Computed values

α-Al₂O₃, C–Cl complex (C_Al–Cl_O), charge +1, spin 1/2, about C1 symmetry, nucleus: O with 1 C at 1.35 Å and 2 Al at 1.87 to 2.17 Å, 1.35 Å from the atom with the most spin / r2SCAN on HSE06 geometries (remark: in a test radical the isotropic part was over 25% off the all-electron value) / Fermi contact hyperfine coupling a_iso of ¹⁷O: -30.6 MHz / anisotropic part b of the ¹⁷O hyperfine interaction (A∥ = a_iso + 2b): -10.7 MHz
monoclinic HfO2 in P21/c, C on O's site next to W on Hf's site, charge -1, spin 1/2, on the O site with 4 Hf at a mean 2.20 Å, about C1 symmetry, nucleus: O with 1 W at 2.00 Å and 2 Hf at 2.05 to 2.12 Å, 2.0 Å from the atom with the most spin / r2SCAN on HSE06 geometries (remark: in a test radical the isotropic part was over 25% off the all-electron value) / Fermi contact hyperfine coupling a_iso of ¹⁷O: -2.21 MHz / anisotropic part b of the ¹⁷O hyperfine interaction (A∥ = a_iso + 2b): -5.42 MHz